ZnSiN2 (R3m), at 15 GPa | PBE0 | computed direct band gap: 3.199 eV
K2CN2 (C2/m) | RS-DDH | computed direct band gap: 6.032 eV
Al2InPAs2 (Cm) | HSE | computed direct band gap: 2.026 eV
AuSr2As (Fm-3m) | HSE | computed direct band gap: 1.058 eV
SnGaAlI6 (R3) | HSE06+D3(BJ) | computed direct band gap: 2.853 eV
ZrGeO4 (I41/a), (001) biaxial strain, ε = +1.5% | DSH | computed direct band gap: 6.919 eV
AlB3N4 (Cm) | LDA | computed direct band gap: 2.978 eV
KCs2Cl3 (P-3m1), lattice parameters set to Cs2KBr3 values | GW (G0W0 from HSE06) | computed direct band gap: 7.660 eV
KO (P-62m) | HSE | computed direct band gap: 4.102 eV
SiC (Imm2) | r²SCAN | computed direct band gap: 2.050 eV [measured: SiC (3C, F-43m): smallest direct gap = 5.8 eV (X5v-X1c critical point transition, assigned with band calculation, reflectivity)]
La2RbCsO4 (P-6m2), (0001) biaxial strain, ε = -1.5% | WC | computed direct band gap: 3.071 eV
Ga2Te3 (I41md), (001) plane strained biaxially by +1.5%, remaining dimensions unchanged | r2SCAN+D3(BJ) | computed direct band gap: 1.485 eV
Rb2PoI6 (I4/m) | SG4 | computed direct band gap: 1.940 eV
PtSSe (R-3m) | HSE06+D3(BJ) | computed direct band gap: 1.277 eV
Al3Ga2BiAs6 (P3m1) | HSE | computed direct band gap: 1.070 eV | directionally averaged hole effective mass (harmonic mean): 0.616 m0
GaAl2BP4 (R3m), -1.2% biaxial strain in the (0001) plane | M05-2X | computed direct band gap: 4.208 eV
NaCsSe (P42/mmc) | HSE | computed direct band gap: 2.135 eV | directionally averaged hole effective mass (harmonic mean): 1.753 m0
wurtzite-kesterite ZnAg2SiS4, (010) biaxial strain, ε = -1.5% | LDA | computed direct band gap: 1.803 eV [measured: unstrained ZnAg2SiS4 (Pc): optical gap = 3.28 eV]
PbTi2Sr3O9 (P-3m1) | HSE | computed direct band gap: 4.362 eV | directionally averaged hole effective mass (harmonic mean): 1.111 m0
AlMg2NaS4 (I-42m), (100) biaxial strain, ε = -2.4% | DSH | computed direct band gap: 5.589 eV
AlNaSe2 (R-3m) | HSE | computed direct band gap: 2.971 eV
HgPdTl2Br6 (C2/m), lattice parameters set to Tl2PdHgCl6 values | PBEsol0 | computed direct band gap: 2.770 eV
Li2CaI4 (Cmmm) | HSE | computed direct band gap: 4.920 eV
Ag3SO4F (P-43m), -1% uniaxial strain along [110] | PBEsol+D3 | computed direct band gap: 1.661 eV
TaCu3Se2Te2 (Cmm2) | HSE | computed direct band gap: 2.451 eV
AlInScN3 (P3m1), uniaxial [1-100] strain of -2.25% | HSE | computed direct band gap: 3.357 eV
CdZnMg2Te4 (Pm), (001) biaxial strain, ε = -2.4% | r²SCAN | computed direct band gap: 2.061 eV
MgC2 (P42/mnm), +1.6% biaxial strain in the (110) plane | sX-LDA | computed direct band gap: 3.610 eV
Sr2SiSe5 (Cm) | HISS | computed direct band gap: 2.190 eV | directionally averaged hole effective mass (harmonic mean): 0.657 m0
YNaSeTe (R3m) | HSE | computed direct band gap: 3.066 eV | directionally averaged hole effective mass (harmonic mean): 0.402 m0
Cu2NaKSe2 (P-3m1) | B3PW91 | computed direct band gap: 1.581 eV
Al2InNP2 (I-4m2), [100]–[001] shear strain: +1.5% | HSE | computed direct band gap: 1.057 eV